Computed values

We ran DFT (r2SCAN) on an O atom (bonded to 2 Ga and 1 Zn at 1.83 to 2.12 Å) in InGaZnO$_{4}$ (amorphous) (quenched structure 2, no defects) (remark: such values missed their lab check; a learned potential made the glass) and found that its quadrupole coupling C_Q of ¹⁷O is 4.42 MHz and its field-gradient asymmetry η is 0.32.